Simulation summary

* HfVGe (P4/nmm), (100) surface, 11.0 Å film: PBEsol N(E) within ~0.2 eV of EF 0.747 states/eV per atom
* VNi3Se4 (P-43m, no. 215), neutral N interstitial (N_i), calculated in a cell of 32 atoms: r2SCAN N(E) within ~0.4 eV of EF 0.724 states/eV per atom
* Mn2CoGe (F-43m, no. 216), Au substitutional on Co (AuCo), 1 out of 8: r2SCAN (remark: doubtful: the cells may be in different spin or electronic states, so their differences needn't come from the stated change) substitutional energy -0.23 eV
* Cu7GaSi2 (I4/mmm, no. 139): r2SCAN N(E) within ~0.4 eV of EF 0.295 states/eV per atom
* Y4Ag2InGa (R-3m, no. 166), neutral Ga on the Y site (GaY) (14-fold site), calculated in a cell of 32 atoms: r2SCAN mean radial displacement of the defect's first coordination shell (positive outward) -0.054 angstrom, maximum host-atom displacement Δr_max 0.390 angstrom
* stannite Cu2ZnSiTe4 (I-42m), Sb substituting for Te, 1 in 16: r2SCAN (remark: doubtful) substitutional energy 0.84 eV
* BaPtCu (P-6m2, no. 187), La substitutional on Ba (LaBa), 1 out of 8: r2SCAN substitutional energy -0.67 eV
* Ge2ZrTiO6 (R3m, no. 160), Ga substitutional on Ge (GaGe) (site 2 of 2), 1 out of 6: OFR2 substitutional energy 0.58 eV